Computed values

Ti₄ON₃ (Pm-3m, no. 221) by r2SCAN → median phonon energy weighted by contribution to the resistivity at 77 K 18 meV
Cr2P4O13 (P21/c), at 600 K by r2SCAN+U → frequency at which the normalised accumulated lattice thermal conductivity for 100 nm crystallites reaches 50% 70 cm^-1, frequency at which the normalised accumulated lattice thermal conductivity for 100 nm crystallites reaches 90% 344 cm^-1